Calculated properties

Task: estimate the optB88-vdW result for AgSb2Br12 (space group P-1, #2).
Answer: theoretical band gap 0.00 eV

Q: What does B1WC give for HfRuBr6 (space group P-31m, #162) (keeping the HfRuI6 lattice)?
A: The theoretical band gap is 2.89 eV.

Q: What does DFT-HSE06 give for Co8Ga (space group I4/mmm, #139)?
A: The theoretical band gap is 0.00 eV.

Q: What does HSEsol+SOC give for La3Cu2Sn4 (space group C2/m)?
A: The theoretical band gap is 0.00 eV.

Q: What does rSCAN give for Sc2AlSe (space group R3m, #160)?
A: The theoretical band gap is 0.00 eV.

Task: estimate the AM05 result for Sr3Cu2Sn2 (space group Immm, #71).
Answer: theoretical band gap 0.00 eV

Task: estimate the DFT-PBEsol result for Mo3Co3Pt2 (space group Pmm2, #25).
Answer: theoretical band gap 0.00 eV

Q: What does HSE06+D3(BJ) give for Mo2Re2S7Se (space group P3m1) (at 1.5 GPa)?
A: The theoretical band gap is 0.00 eV.

Task: estimate the optPBE-vdW result for Ni3Fe (space group P6_3/mmc, #194).
Answer: theoretical band gap 0.00 eV

Task: estimate the QSGW result for GaAlPAs (space group Pmm2) (+1.5% biaxial strain in the (100) plane).
Answer: theoretical band gap 2.03 eV

Task: estimate the TASK result for Ta4Ir5Bi5 (space group I-4) (on the lattice of Ta4Ir5Sb5).
Answer: theoretical band gap 1.15 eV

Q: What does DFT (LDA) give for TiCoSi (space group Pnma, #62) (under an applied pressure of 8 GPa)?
A: The theoretical band gap is 0.00 eV.

Q: What does DFT (LDA) give for YZnGa (space group P-6m2)?
A: The theoretical band gap is 0.00 eV.

Q: What does DFT-PBEsol give for SmGd2AlN (space group P4/mmm, #123)?
A: The theoretical band gap is 0.00 eV.

Task: estimate the DFT-HSE06 result for Zr3AlSe (space group Cmcm, #63) (keeping the Zr3AlS lattice).
Answer: theoretical band gap 0.00 eV

Task: estimate the HSE12s result for titanium monoxide (space group P-62m, #189).
Answer: theoretical band gap 0.00 eV